| compound | symmetry | case | functional | result |
|---|---|---|---|---|
| Cd2Mg3S3Se3Zn | Cm, #8 | -1.5% uniaxial strain along [010] | r²SCAN | volume 24.5 Å³/atom |
| ordered Hg0.6Zn0.2Cd0.2Se0.2Te0.8 | Cm, #8 | +1.6% biaxial strain in the (010) plane | Stillinger-Weber (force field) | volume 31.9 Å³/atom |
| spinel Al2S4Zn | - | +1.6% uniaxial strain along [110], other dimensions held | PBE+rVV10L | computed smallest direct gap 2.277 eV |
| ScPS2Te2 | C2 | - | PET-OMAD-S+D3(BJ) (machine-learned potential) | formation energy -0.59 eV/atom |